- Sc₆Fe₂Ag in Immm: DFT (r2SCAN) Curie point temperature 495 K
- In₂AlSb₃ in I4̄m2, antimony antisite on the aluminum site: DD-RSH-CAM transition level ε(2+/+) measured from the VBM 0.25 eV, transition level ε(2+/+) measured down from the CBM 0.78 eV, transition level ε(+/0) measured from the VBM 0.60 eV, transition level ε(+/0) measured down from the CBM 0.43 eV
- amorphous Al₀.₉Ti₀.₁O₁.₅₅/4H-SiC heterojunction: DFT (r2SCAN) (remark: a learned potential made the glass) volumetric mass density of the gate dielectric 2.996 g/cm^3, optical dielectric constant of the insulator 2.856
- CuCd₂InS₄ in I4̄2m: GW (G0W0@r²SCAN) theoretical Eg^dir 1.36 eV, theoretical band-gap energy (incl. SOC) 1.35 eV, theoretical Eg^dir (with SOC) 1.35 eV